1. AgZr2Sc6(10-10) surface in P-62m, no. 189, 14.6 Å thick: DFT (r2SCAN) mean density of states in a window of roughly ±0.2 eV centred on E_F 1.374 states/eV per atom
2. PtIrGe2(010) surface in P2_1/m, no. 11, 5.5 Å thick: DFT (PBEsol) (remark: doubtful) mean density of states in a window of roughly ±0.2 eV centred on E_F 0.506 states/eV per atom
3. AlNi7 in I4/mmm, no. 139: DFT (r2SCAN) mean density of states in a window of roughly ±0.2 eV centred on E_F 0.959 states/eV per atom, degree of spin polarisation around E_F -59.33 %, max. atomic spin moment m_s 0.753 μB
4. Sb5Se8(001) surface in F-43m, no. 216, 5.8 Å thick: HSEsol mean density of states in a window of roughly ±0.2 eV centred on E_F 0.312 states/eV per atom
5. CaMg3Zn in P21/m, (010) surface, 6.4 Å film: DFT (PBEsol) (remark: doubtful) mean density of states in a window of roughly ±0.2 eV centred on E_F 0.557 states/eV per atom
6. NbIr in P21/m, (001) surface, 4.9 Å film: DFT (PBEsol) mean density of states in a window of roughly ±0.2 eV centred on E_F 0.709 states/eV per atom
7. PtZrGe(11-20) surface in P6_3mc, no. 186, 8.6 Å thick: hybrid DFT (HSE06) mean density of states in a window of roughly ±0.2 eV centred on E_F 0.300 states/eV per atom
8. Ir2WTi3, (110)-cut slab, t_film ≈ 9 Å, surface ∥ parent {110}_cubic: DFT (PBEsol) mean density of states in a window of roughly ±0.2 eV centred on E_F 0.919 states/eV per atom
9. Pt3Ag7, (110) film, about 9 Å thick ({111} on the underlying cubic axes), with Cu for the outermost Ag: hybrid DFT (HSE06) (remark: doubtful) mean density of states in a window of roughly ±0.2 eV centred on E_F 0.277 states/eV per atom
10. Ag2Nb3(110) surface in I4/mmm, no. 139, 9.5 Å thick: DFT (PBEsol) mean density of states in a window of roughly ±0.2 eV centred on E_F 0.697 states/eV per atom
11. InY2P(11-20) surface in R-3m, no. 166, 3.9 Å thick: DFT (r2SCAN) (remark: doubtful) mean density of states in a window of roughly ±0.2 eV centred on E_F 0.694 states/eV per atom
12. Nb2HfSb in Cmcm, no. 63: AM05 mean density of states in a window of roughly ±0.2 eV centred on E_F 0.708 states/eV per atom
13. Ga2PtIrBa in P4/nmm, no. 129: r2SCAN+SOC mean density of states in a window of roughly ±0.2 eV centred on E_F 0.447 states/eV per atom
14. TiRuCoAl in F-43m, (110) surface, 10.4 Å film: r2SCAN+rVV10 mean density of states in a window of roughly ±0.2 eV centred on E_F 0.507 states/eV per atom
15. AlTiN2 in R-3m, no. 166: DFT (PBEsol) mean density of states in a window of roughly ±0.2 eV centred on E_F 0.323 states/eV per atom, average v_F 5.083 10⁵ m/s
16. CuPt2SrSi2 in P-3m1, no. 164: DFT (PBEsol) mean density of states in a window of roughly ±0.2 eV centred on E_F 0.357 states/eV per atom
17. Ga4Pt2RhBa(10-10) surface in R-3m, no. 166, 4.9 Å thick: r2SCAN+SOC mean density of states in a window of roughly ±0.2 eV centred on E_F 0.453 states/eV per atom
18. VLuO3(001) surface in Pnma, no. 62, 7.7 Å thick: DFT (PBEsol) mean density of states in a window of roughly ±0.2 eV centred on E_F 0.417 states/eV per atom, degree of spin polarisation around E_F 99.97 %, max. atomic spin moment m_s 1.556 μB
19. NiMnSe2 in P-3m1, no. 164: DFT (PBEsol) mean density of states in a window of roughly ±0.2 eV centred on E_F 0.489 states/eV per atom, average v_F 3.611 10⁵ m/s, degree of spin polarisation around E_F 28.87 %, max. atomic spin moment m_s 3.493 μB
20. ZrNiBi in F-43m, (110) surface, 8.8 Å film: DFT (r2SCAN) mean density of states in a window of roughly ±0.2 eV centred on E_F 0.482 states/eV per atom
21. Ni2AuSn2Sb2 in R-3m, (10-11) surface, 3.7 Å film: DFT (r2SCAN) mean density of states in a window of roughly ±0.2 eV centred on E_F 0.486 states/eV per atom
22. W2TaS3Se3 in Cm, no. 8, atomically thin sheet, 2-layer: DFT (LDA) mean density of states in a window of roughly ±0.2 eV centred on E_F 0.348 states/eV per atom
23. Cu2NiCo4(11-20) surface in R3m, no. 160, 4.9 Å thick: r2SCAN+rVV10 mean density of states in a window of roughly ±0.2 eV centred on E_F 0.691 states/eV per atom, max. atomic spin moment m_s 2.131 μB
24. CuPt2Ti(110) surface in P4/mmm, no. 123, 6.8 Å thick: DFT (LDA) mean density of states in a window of roughly ±0.2 eV centred on E_F 0.433 states/eV per atom
25. ScSrP(100) surface in P4/nmm, no. 129, 22.9 Å thick: HSE03 mean density of states in a window of roughly ±0.2 eV centred on E_F 0.651 states/eV per atom
26. Cu2RhHf3(110) surface in P4/mmm, no. 123, 9.2 Å thick: hybrid DFT (HSE06) mean density of states in a window of roughly ±0.2 eV centred on E_F 0.669 states/eV per atom
27. Sn2In, (001)-cut slab, ≈7 Å thick, Sn → Sb substitution at the outermost Sn sites: PBEsol+SOC (remark: doubtful) mean density of states in a window of roughly ±0.2 eV centred on E_F 0.754 states/eV per atom
28. W2VGeSi5(110) surface in I4mm, no. 107, 4.5 Å thick: hybrid DFT (HSE06) mean density of states in a window of roughly ±0.2 eV centred on E_F 0.378 states/eV per atom
29. VBaN3(100) surface in Cmcm, no. 63, 6.4 Å thick: MS0 mean density of states in a window of roughly ±0.2 eV centred on E_F 0.124 states/eV per atom, degree of spin polarisation around E_F 32.03 %, max. atomic spin moment m_s 0.975 μB
30. TaS5 in P2_1/m, no. 11, atomically thin sheet, 1 ML: DFT (LDA) mean density of states in a window of roughly ±0.2 eV centred on E_F 0.263 states/eV per atom
31. Zr2Ru3PdSi3 in Amm2, (010) surface, 21.7 Å film: optPBE-vdW mean density of states in a window of roughly ±0.2 eV centred on E_F 0.587 states/eV per atom
32. CoNbP(100) surface in Pnma, no. 62, 12.1 Å thick: HSEsol mean density of states in a window of roughly ±0.2 eV centred on E_F 0.466 states/eV per atom